First-principles data

Crystal; System; Functional; Remark; Result
gaseous RhI4; name: rhodium tetraiodide; G0W0@ωB97X-D3(BJ)//ωB97X-D3(BJ); not checked against measurements; ionisation energy of occupied level 25, counted from the highest, degenerate levels grouped 21.7 eV
gaseous SiH3(hfac); name: (hexafluoroacetylacetonato)silane; G0W0@ωB97X-D3(BJ)//ωB97X-D3(BJ); not checked against measurements; "ionisation energy of occupied level 25, counted from the highest, degenerate levels grouped 26.4 eV; ionisation energy of occupied level 26, counted from the highest, degenerate levels grouped 33.4 eV; ionisation energy of occupied level 27, counted from the highest, degenerate levels grouped 38.6 eV"
gaseous MoCl4(NEtMe); name: tetrachloro(ethylmethylamido)molybdenum; G0W0@ωB97X-D3(BJ)//ωB97X-D3(BJ); not checked against measurements; "ionisation energy of occupied level 25, counted from the highest, degenerate levels grouped 25.3 eV; ionisation energy of occupied level 26, counted from the highest, degenerate levels grouped 29.2 eV"
gaseous Ru(Me-amd); name: (N,N'-dimethylacetamidinato)ruthenium; G0W0@ωB97X-D3(BJ)//ωB97X-D3(BJ); "not checked against measurements; a ground state's spin is unsure"; "ionisation energy of occupied level 25, counted from the highest, degenerate levels grouped 23.3 eV; ionisation energy of occupied level 26, counted from the highest, degenerate levels grouped 25.9 eV; ionisation energy of occupied level 27, counted from the highest, degenerate levels grouped 28.4 eV"
gaseous Hf(OMe)4(thf); name: tetramethoxo(tetrahydrofuran)hafnium; G0W0@ωB97X-D3(BJ)//ωB97X-D3(BJ); not checked against measurements; ionisation energy of occupied level 25, counted from the highest, degenerate levels grouped 32.5 eV